We ran DD-PBE0 on a single water molecule incorporated molecularly or as two hydroxyl groups in melt-quenched amorphous InGaZnO4 (3 K/ps) (Fermi level at the conduction band minimum, against water vapour) (remark: a learned potential made the glass; not checked against measurements, and a related check on crystals missed; without dispersion) and found that its standard deviation over sites beside voids of the formation energy (charge 0, as two hydroxyls) is 0.30 eV and its standard deviation over sites beside voids of the formation energy (charge 0, as a whole molecule) is 0.19 eV.

When anatase TiO2 with 1 Y for Ti and 1 interstitial Li in 8 formula units (lowest arrangement found, stress-free, space group P1) is calculated with HSE06 on r2SCAN+rVV10 geometries (remark: not checked against measurements; functionals give different space groups), the calculated band-gap energy is 3.29 eV.